hexagonal gallium nitride
functional: GW (G₀W₀@PBE)
computed E_g: 2.62 eV
experimental value: band gap 3.4 eV (wurtzite, at Γ)